Simulation summary

Zn16PbGe7Si8As32 (P-4), no spin / r²SCANh / mass density: 5.14 g/cm³